Computed values

LAK on r²SCAN geometries run on amorphous In-Ga-O with In:Ga = 1:2, O atom (neighbours Ga at 1.87 Å (which has 3 O), In at 2.17 Å (6 O), In at 2.21 Å (6 O); 2.49 Å from the defect) at an O vacancy (charge +1; the missing O was bonded to 1 In and 2 Ga; nearest metals Ga at 1.8 Å, Ga at 2.0 Å, In at 2.3 Å, In at 3.3 Å and Ga at 3.5 Å) (remark: not checked against measurements; a learned potential made the glass; it may ionize in a larger cell; this form is never the stable one in HSE06) finished: contact hyperfine parameter for O-17 = -89.0 MHz, ¹⁷O HFC tensor principal value of least magnitude = -76.0 MHz, ¹⁷O hyperfine principal value (intermediate in magnitude) = -76.0 MHz, principal ¹⁷O hyperfine coupling constant of largest magnitude = -116 MHz
HSE06 (relaxed in HSE06) run on interstitial O2 in a-InGaZnO with In:Ga:Zn = 2:1:1, vs. gas-phase O2, Fermi level set to the CB edge, site by a void, relaxed structure for q = 0: triplet O2, zero metal coordination on each O (remark: a learned potential made the glass; not checked against measurements, and a related check on crystals missed; without dispersion; one site in one model) finished: defect formation energy, q = 0 = 0.11 eV, defect formation energy, q = -1 = -0.10 eV, defect formation energy, q = -2 = 0.15 eV
rev-vdW-DF2 run on Mn_Hf point defect in suspended monolayer 1T-HfS2 (remark: such values missed their lab check) finished: (2+/0) charge transition level above the VBM = -0.64 eV, (2+/0) charge transition level below the CBM = 1.86 eV, ε(+2/0) vs. vacuum = -7.16 eV
rev-vdW-DF2//r²SCAN+rVV10 run on pristine Mo(110), inhibitor layer of trimethylamine (bound by NMe3 → C3H8N* + ½ H2), 1.54 nm² surface unit cell (remark: r2SCAN+rVV10 missed its lab check on layers' densities and losses; its electronic state is in doubt) finished: saturation coverage θ_sat (filled until no sites remain or further molecules gain over 1.1 eV less than the first) = 3.3 molecules per nm²
RPBE-D3//r²SCAN+rVV10 run on tricarbonyl(2,3-dimethylbutadiene)ruthenium adsorbed on β-Si3N4(0001) with 6.0 F and 6.0 NH per nm², intact molecule, surface coverage 0.67 nm^-2 (remark: not checked against measurements) finished: adsorption energy E_ads (negative = exothermic) = -0.54 eV
scalar-relativistic MP2 run on Cr + Kr system (two neutral atoms in free space), lowest state found, referenced to the free atoms (remark: not checked against measurements) finished: interatomic potential energy U(r) at r = 0.4 Å = 2789.5 eV, interatomic potential energy U(r) at r = 0.45 Å = 1965.4 eV, interatomic potential energy U(r) at r = 0.5 Å = 1433.9 eV, interatomic potential energy U(r) at r = 0.6 Å = 824.4 eV, interatomic potential energy U(r) at r = 0.7 Å = 498.7 eV, interatomic potential energy U(r) at r = 0.8 Å = 307.3 eV
HSE06 hybrid DFT run on silicon-I, complex of F at an interstitial site and a substitutional In atom, most stable geometry for each charge state finished: defect relaxation volume for q = 0 = 23.6 Å³, lower bound over defect orientations of the formation energy change per unit tensile biaxial strain in the (001) plane, defect charge 0 = -186 meV/%, upper bound over defect orientations of the formation energy change per unit tensile biaxial strain in the (001) plane, defect charge 0 = -173 meV/%, rate of change of the formation energy with uniaxial-stress tensile strain along [110], q = 0, lowest value over orientations = -122 meV/%, maximum ∂E_form/∂ε over orientations, uniaxial tension along [110] with lateral relaxation, charge state 0 = -52 meV/%
ωB97M-V//ωB97X-D3(BJ) run on gaseous Sb(SH)⁻, anion of: (sulfanyl)antimony finished: multiplicity of the most stable spin state = 2
r²SCAN+rVV10 run on pristine Ru(0001), N,N-dimethylaniline adsorbed, 1.01 nm² surface unit cell finished: Δμ per cell on adsorption (positive for positive end outward) = 0.96 e Å, adsorption-induced change in work function, ΔW = -1.75 eV, ΔZPE for adsorption = -0.05 eV, harmonic entropy change of adsorption, ΔS_ads(250 °C, 1 bar) = -228 J/(mol K)
ωB97M-V//ωB97X-D3(BJ) run on ZrF4⁻ + CO⁺ ion-pair channel of gas-phase ZrF4(CO) under electron impact (remark: not checked against measurements) finished: minimum energy thermochemically required for the reaction at 0 K = 13.93 eV
LAK on r²SCAN geometries run on low-density non-crystalline InGaZnO4 (mass density 5.24 g/cm³), Ga atom (bonded to 4 O; 3.76 Å from the defect) at interstitial H (charge -1; as H on metal; nearest metals In at 1.8 Å, In at 1.9 Å, Zn at 2.8 Å, Zn at 3.0 Å and Zn at 3.3 Å) (remark: such values missed their lab check; a learned potential made the glass; usually not the lowest form at this charge; includes a lasting rearrangement of the glass) finished: ⁷¹Ga QCC (C_Q) = 17.1 MHz
GGA-PBEsol run on anatase TiO2, (100) film at -1% biaxial strain, space group Imma (remark: not checked against measurements) finished: lowest non-acoustic phonon frequency at the gamma point (24-atom cell, LO-TO splitting omitted) = 60 cm-1, maximum zone-center optical frequency ω_max for the 24-atom cell excluding LO-TO splitting = 818 cm-1
r²SCAN with HSE06 band edges run on c-boron nitride, Ta substituting for B (remark: such peaks were too low in GaN) finished: PL band maximum ħω_max for radiative capture of a CBM electron in charge state +2 = 2.62 eV
RPBE run on cobalt (space group Fm-3m, no. 225), H at an interstitial site, FM state, most stable position, H 6-fold coordinated to Co, H chemical potential from H2(g) finished: solution energy without ZPE correction = 0.31 eV, ZPE-corrected solution energy = 0.33 eV
vdW-DF2 run on Hf(NMe2)4/Ta(110), intact molecule, surface coverage 0.81 nm^-2 finished: shortest N-Ta bond length between adsorbate and surface = 2.33 Å
r²SCAN+rVV10 on rev-vdW-DF2 geometries run on bare m-HfO2(-111) surface, ordered monolayer of the carboxylic acid C11H5F17O2 (R-COOH → RCOO* + H*, R = 1H,1H,2H,2H-perfluorodecyl, H* on a surface anion) (remark: not checked against measurements; a small difference, which magnifies errors) finished: differential reaction energy per molecule from 2.29 to 3.44 molecules/nm² (negative = favorable) = -2.9 eV
HSE06 on r²SCAN geometries run on non-crystalline In–Ga–Zn oxide with [In]:[Ga]:[Zn] = 1:3:6, H atom (of a hydroxyl; nearest O at 0.969 and 2.54 Å; its O has Ga at 1.99 Å (which has 4 O), Zn at 2.03 Å (4 O), Zn at 2.15 Å (4 O)) at interstitial H (charge +1; as a hydroxyl; nearest metals Ga at 2.4 Å, Zn at 2.4 Å, Zn at 2.6 Å, Ga at 3.2 Å and Zn at 3.4 Å) (remark: such values missed their lab check, which had only other elements; a learned potential made the glass) finished: C_Q (e²qQ/h) of ²H = 0.295 MHz, EFG asymmetry parameter η = 0.03
ωB97M-V//ωB97X-D3(BJ) run on gas-phase bond fission of GeCl3(OSiH3) yielding GeCl2(OSiH3) + Cl (remark: not checked against measurements) finished: BDE(0 K) = 3.88 eV
RPBE//rev-vdW-DF2 run on the reaction TiCpCl2* + Al(CH3)2Cl2* → Ti(CH3)CpCl2* + Al(CH3)Cl2* on Al-terminated Al3Ti(110) (remark: only an estimate, as no saddle converged; further bonds break past the saddle) finished: activation barrier with respect to the separately adsorbed reactants = 2.18 eV
LC-ωPBE-D3(BJ)/SMD//B3LYP-D4 with no outer waters run on the aqueous conversion of [Co(C2H3O2)2(H2O)4] (octahedral, quartet, ligand bound by 2 carboxyl O) to [Co(C2H3O2)2(H2O)3] (octahedral, quartet, ligand bound by 3 carboxyl O), balanced by liquid water; ligand, in any protonation state: acetate (remark: not checked against measurements) finished: standard-state Gibbs free energy change (25 °C) = -10.0 kJ mol⁻¹
collision-limit rate theory on PW6B95-D3(BJ)//ωB97X-D3(BJ) run on vapor-phase ligand metathesis of NbBr5 with BH3 giving NbHBr4 and BH2Br (remark: not checked against measurements; no saddle was found, and the real rate may be far lower) finished: log10 of an upper limit on the rate constant (cm³ molecule⁻¹ s⁻¹) at 100 °C in the high-pressure limit = -9.8, log10 of an upper limit on the rate constant (cm³ molecule⁻¹ s⁻¹) at 200 °C in the high-pressure limit = -9.6, log10 of an upper limit on the rate constant (cm³ molecule⁻¹ s⁻¹) at 300 °C in the high-pressure limit = -9.4, log10 of an upper limit on the rate constant (cm³ molecule⁻¹ s⁻¹) at 400 °C in the high-pressure limit = -9.3
r2SCAN meta-GGA run on Pca2₁ HfO2 with Gd on 6.25% and Ta on 6.25% of the cation sites, zero pressure, single Hf28Gd2Ta2O64 SQS realization, lowest switching path found with all atoms free to move independently, 32 f.u. (remark: not checked against measurements) finished: ΔEsw (switching barrier) = 59.2 meV per formula unit
rev-vdW-DF2//r²SCAN+rVV10 run on initially bare Si0.5Ge0.5(100), with buckled dimers (p(2×2)), after adsorbing 13.1 Br per nm², removal of one surface atom as SiBr3(g), surface unit cell of 1.23 nm² (remark: not checked against measurements; a rebuilt layer, which a real surface needn't reach; an upper bound; one random arrangement of the alloy) finished: lowest removal energy found among the sites, with any ligands supplied by the surface = 2.33 eV
binary-encounter-Bethe (BEB) theory on Hartree-Fock orbitals with an ωB97M-V threshold run on gaseous Co(NMe2), name: (dimethylamido)cobalt (remark: not checked against measurements; its ionization threshold is unsure; Hartree-Fock's electronic state may differ from DFT's; a ground state's spin is unsure; spin-contaminated) finished: kiz (Maxwellian, Te = 2 eV) = 1.1e-15 m³/s, kiz (Maxwellian, Te = 3 eV) = 5.3e-15 m³/s, kiz (Maxwellian, Te = 5 eV) = 2.3e-14 m³/s, kiz (Maxwellian, Te = 10 eV) = 9.2e-14 m³/s